Computed values

According to r²SCAN+rVV10, the etch step (*O)3Si(OH) + HF(g) + HF(g) → (*O)3SiF + HF(g) + H2O(g) (HF replacing OH, with a second HF as the proton's relay) on amorphous SiO2 with a surface OH concentration of 4.1 × 10¹⁴ cm⁻² (initial d(Si–O) = 1.60, 1.63, 1.64, 1.64 Å at one Si site, 1.45 nm² supercell) (remark: this method missed its lab check on barriers; one patch of a glass that a learned potential made; one site of one small amorphous model; the surface is metastable, as it has a lower form) has an E_a from the adsorbed state of 0.66 eV, a saddle-point energy relative to the separated reactants of -0.63 eV, an energy barrier of the back reaction from the adsorbed products of 1.05 eV and an overall barrier including desorption (largest rise from any state to a later one) of 1.41 eV.